Computed values

PET-OMat-S (machine-learned potential) run on O8Ta3Ti (Immm, no. 71), 20 GPa finished: average volume per atom = 10.9 Å^3/atom
GGA-PBEsol run on Ag2AuCuIn12 (Pmm2, no. 25), -0.8% (100) biaxial strain finished: average volume per atom = 23.6 Å^3/atom
SevenNet-l3i5 (machine-learned potential) run on Li2TaNbO6 (R-3), +1.5% uniaxial strain along [1-100] finished: average volume per atom = 11.1 Å^3/atom
GGA-PBE run on AlCo2Ga (P4/mmm, no. 123), uniaxial strain ε = +2% along [110] finished: average volume per atom = 11.9 Å^3/atom
GGA-PBE run on CuSbTe2 (R3m, no. 160) finished: average volume per atom = 32.6 Å^3/atom
PBE+D3(BJ) run on Mo2NbS8Ti (P3m1, no. 156) finished: average volume per atom = 17.8 Å^3/atom
SCAN run on C2MoNb (Pmm2, no. 25), -0.5% (001) biaxial strain finished: average volume per atom = 10.9 Å^3/atom
PET-OMat-S (machine-learned potential) run on cubic perovskite I3KSn (Pm-3m, no. 221) finished: average volume per atom = 49.1 Å^3/atom